Calculated properties

At the rev-vdW-DF2 level, Cu2PbSnS5 (P3m1, no. 156) shows a density of electronic states g(E) within roughly 0.2 eV on either side of the Fermi level of 0.703 states/eV per atom.
According to DFT-PBEsol, RuCoNi (Cm) (+2.4% biaxial strain in the (100) plane) has a density of electronic states g(E) within roughly 0.2 eV on either side of the Fermi level of 1.385 states/eV per atom, a near-EF spin polarization of -14.59 %, a max. atomic spin moment ms of 1.424 μ_B, a strain-induced change in total energy of 13.35 meV/atom and a mean in-plane stress σ∥ (positive = tensile) of 7.351 GPa.
According to DFT-PBEsol, Hf2Pd (I4/mmm, no. 139) (same cell size and shape as Ti2Pd) has a density of electronic states g(E) within roughly 0.2 eV on either side of the Fermi level of 0.479 states/eV per atom.
At the AM05 level, cubic Laves phase LuAl2 (Fd-3m) shows a density of electronic states g(E) within roughly 0.2 eV on either side of the Fermi level of 0.610 states/eV per atom.
According to DFT-r2SCAN, HgTe (I-4m2, no. 119) has a density of electronic states g(E) within roughly 0.2 eV on either side of the Fermi level of 0.361 states/eV per atom and an average electron speed at the Fermi level of 11.72 10⁵ m/s.
According to DFT-PBE, Ti3VSi4 (Pmmm, no. 47) (uniaxial [100] strain of -1.2%) has a density of electronic states g(E) within roughly 0.2 eV on either side of the Fermi level of 0.597 states/eV per atom.
At the WC level, Ta4NbN5 (P-6m2, no. 187) shows a density of electronic states g(E) within roughly 0.2 eV on either side of the Fermi level of 0.039 states/eV per atom.
At the DFT-r2SCAN level, La3Ni2B2N3 (I4/mmm, no. 139) (ε_biax = +2.4% in the (001) plane, all other strains zero) shows a density of electronic states g(E) within roughly 0.2 eV on either side of the Fermi level of 0.341 states/eV per atom, a strain-induced change in total energy of 15.24 meV/atom and a mean in-plane stress σ∥ (positive = tensile) of 6.987 GPa.
According to DFT-PBEsol, SrFeCO2 (P4/mmm) has a density of electronic states g(E) within roughly 0.2 eV on either side of the Fermi level of 0.360 states/eV per atom, a near-EF spin polarization of -1.71 % and a max. atomic spin moment ms of 2.013 μ_B.
At the DFT-PBE level, PtPd2IrSi4 (Pm) shows a density of electronic states g(E) within roughly 0.2 eV on either side of the Fermi level of 0.226 states/eV per atom.
According to DFT-PBEsol, rock-salt AgF (Fm-3m) (-1.2% uniaxial strain along [001]) (remark: doubtful) has a density of electronic states g(E) within roughly 0.2 eV on either side of the Fermi level of 0.235 states/eV per atom.
At the DFT-r2SCAN level, Si2SeCTe5 (P3m1, no. 156) (remark: doubtful) shows a density of electronic states g(E) within roughly 0.2 eV on either side of the Fermi level of 0.144 states/eV per atom.
At the DFT-PBE level, Mo (Im-3m) (+0.75% biaxial strain in the (001) plane) shows a density of electronic states g(E) within roughly 0.2 eV on either side of the Fermi level of 0.628 states/eV per atom, an average electron speed at the Fermi level of 7.764 10⁵ m/s, a strain-induced change in total energy of 2.854 meV/atom and a mean in-plane stress σ∥ (positive = tensile) of 3.893 GPa.
At the DFT-PBE level, Ir2CoNiSi4 (Pm) (+3.6% shear strain between [001] and [010]) (remark: doubtful) shows a density of electronic states g(E) within roughly 0.2 eV on either side of the Fermi level of 0.251 states/eV per atom.
According to DFT-PBE, YTiO2S (P4/mmm) (on the lattice of PrTiO2S) has a density of electronic states g(E) within roughly 0.2 eV on either side of the Fermi level of 0.367 states/eV per atom.
According to DFT-r2SCAN, LiIrIn2 (Fm-3m, no. 225) has a density of electronic states g(E) within roughly 0.2 eV on either side of the Fermi level of 0.350 states/eV per atom and an average electron speed at the Fermi level of 9.409 10⁵ m/s.
According to DFT-PBEsol, fluorite-type AuIn2 has a density of electronic states g(E) within roughly 0.2 eV on either side of the Fermi level of 0.346 states/eV per atom, an average electron speed at the Fermi level of 11.42 10⁵ m/s, an arithmetic mean of the Voigt and Reuss shear moduli of 22.49 GPa, a VRH Young's modulus of 61.17 GPa, an elastic stiffness coefficient c11 of 97.22 GPa and an elastic stiffness coefficient c12 of 60.48 GPa.
According to DFT-PBE, PtAgCu2 (P4/mmm, no. 123) has a density of electronic states g(E) within roughly 0.2 eV on either side of the Fermi level of 0.290 states/eV per atom.
At the DFT-PBEsol level, TiTaSiGe (Pmmm) (-1.5% biaxial strain in the (001) plane) (remark: doubtful: the average over energy may be far from the value at the Fermi level itself, and can even change the other way) shows a density of electronic states g(E) within roughly 0.2 eV on either side of the Fermi level of 0.534 states/eV per atom.
At the r2SCAN+SOC level, ZrRu2Nb2N5 (Imm2) shows a density of electronic states g(E) within roughly 0.2 eV on either side of the Fermi level of 0.466 states/eV per atom.
At the revTPSS level, TaRu (P4/mmm, no. 123) (ε_biax = +2% in the (110) plane, all other strains zero) shows a density of electronic states g(E) within roughly 0.2 eV on either side of the Fermi level of 1.014 states/eV per atom, an average electron speed at the Fermi level of 4.803 10⁵ m/s, a strain-induced change in total energy of 21.70 meV/atom and a mean in-plane stress σ∥ (positive = tensile) of 10.83 GPa.
At the DFT-PBEsol level, TiBiFe2O6 (R3) (at 3 GPa) (remark: not the ground state) shows a density of electronic states g(E) within roughly 0.2 eV on either side of the Fermi level of 0.572 states/eV per atom, a near-EF spin polarization of -96.55 % and a max. atomic spin moment ms of 3.491 μ_B.
At the WC level, NaAlSi (P4/nmm, no. 129) shows a density of electronic states g(E) within roughly 0.2 eV on either side of the Fermi level of 0.154 states/eV per atom.
At the PW91 level, CSi4 (R-3m, no. 166) shows a density of electronic states g(E) within roughly 0.2 eV on either side of the Fermi level of 0.150 states/eV per atom.